Simulation summary

zirconium disulfide, 2D slab, εyy = +4.8%, other strain components zero, y in-plane and ⊥ shortest lattice vector by GGA-PBEsol => electron affinity χ 5.25 eV
ordered In0.5Ga0.5Se, 2D slab, biaxial in-plane strain ε = +1.5% by GGA-PBEsol (remark: doubtful) => electron affinity χ 4.44 eV
ordered MoS1.5Se0.5, 2D slab, uniaxial strain of -1.5% parallel to the shortest primitive vector by SCAN (remark: doubtful) => electron affinity χ 4.05 eV
indium monosulfide, 2D slab, uniaxial ΔL/L0 = -0.75% along the in-plane direction orthogonal to a shortest lattice vector by PBE+SOC => electron affinity χ 4.07 eV
HfZrSeS3O2, 2D slab, biaxial in-plane strain ε = -1% by HSEsol (remark: doubtful) => electron affinity χ 3.68 eV
SnPtTe4, 2D slab, biaxial in-plane strain ε = +1.2% by RPBE => electron affinity χ 4.75 eV
BiNbS2Se2, sheet, +1.5% biaxial strain in its plane by GGA-PBEsol (remark: doubtful) => electron affinity χ 5.20 eV
ordered In0.5Ga0.5S, 2D slab, same cell size and shape as InGaSe2 by MS2 (remark: doubtful) => electron affinity χ 4.82 eV
zirconium nitride bromide, 2D slab, biaxial in-plane strain ε = -2% by GGA-PBEsol => electron affinity χ 4.24 eV
TiMo3S6Se2, 2D slab, biaxial in-plane strain ε = +2% by GGA-PBEsol (remark: doubtful) => electron affinity χ 5.86 eV
Sn2BiPCl2, sheet by PBEsol+D3(BJ) (remark: doubtful) => electron affinity χ 4.23 eV
SnSSe, 2D slab by revPBE+D3(BJ) => electron affinity χ 4.99 eV
Pt3SeS5, 2D slab by rSCAN (remark: doubtful) => electron affinity χ 4.75 eV
Pb2Sn2I7Br, sheet by GGA-PBE (remark: doubtful) => electron affinity χ 4.04 eV
SnPtS4, 2D slab by GGA-PBE => electron affinity χ 4.81 eV
CdZn3O4, sheet by HSE06@PBE (remark: doubtful) => electron affinity χ 4.09 eV
ordered Mg0.5Cd0.5I1.25Cl0.75, 2D slab by LDA => electron affinity χ 4.02 eV
ReMoS4, 2D slab by HSE06@PBE => electron affinity χ 4.11 eV
Hf2TiS3Se3, 2D slab by GGA-PBE => electron affinity χ 5.27 eV
ordered GeS0.5Se1.5, 2D slab, same cell size and shape as Sn2SSe3 by rSCAN (remark: doubtful) => electron affinity χ 6.22 eV
ordered In0.5Ga0.5S0.25Se0.75, 2D slab by GGA-PBE (remark: doubtful) => electron affinity χ 4.56 eV
GeInSbTe4, 2D slab, same cell size and shape as GeBiSbTe4 by GGA-PBEsol (remark: doubtful) => electron affinity χ 5.10 eV
ordered W0.5Mo0.5Te2, 2D slab by LDA => electron affinity χ 3.83 eV
InGa5Te5Se, 2D slab by GGA-PBE (remark: doubtful) => electron affinity χ 3.99 eV
ordered Sb2S1.5Te1.5, 2D slab, biaxial in-plane strain ε = +2% by GGA-PBE (remark: doubtful) => electron affinity χ 5.20 eV
TaIrTe4, sheet, +1% biaxial strain in its plane by GGA-PBEsol => electron affinity χ 4.42 eV
BiSb3Se3Te3, 2D slab, uniaxial ΔL/L0 = +2% along the in-plane direction orthogonal to a shortest lattice vector by PBE+D3(BJ) (remark: doubtful) => electron affinity χ 4.87 eV
Ti2N2FBr, sheet, +1% biaxial strain in its plane by RPBE (remark: doubtful) => electron affinity χ 5.77 eV
SnTe, sheet, -0.75% uniaxial strain in its plane, at right angles to a shortest lattice vector by HSE06@PBE (remark: doubtful: the k-points may have missed a band edge, or a crossing of bands) => electron affinity χ 3.19 eV
GaAlO3, 2D slab by LAK (remark: doubtful) => electron affinity χ 6.60 eV
BiSbTe3, 2D slab, biaxial in-plane strain ε = +3.2% by PBE+D3(BJ) => electron affinity χ 4.75 eV
Hf2ZrS2Se4, 2D slab, uniaxial ΔL/L0 = +1.5% along the in-plane direction orthogonal to a shortest lattice vector by r²SCAN+rVV10 (remark: doubtful) => electron affinity χ 4.98 eV